[r2SCANh] NaLiMnBr2Cl2 [Pm] (remark: doubtful: it includes the strain energy of another functional's geometry): enthalpy of mixing ΔH_mix from the Pmm2 end members Li2MnBr2Cl2 and Na2MnBr2Cl2 = -1.662 meV atom⁻¹
[r2SCANh] NaLi3Mn2Br4Cl4 [Pm, #6] (remark: doubtful: it includes the strain energy of another functional's geometry): enthalpy of mixing ΔH_mix from the Pmm2 end members Li2MnBr2Cl2 and Na2MnBr2Cl2 = -0.290 meV atom⁻¹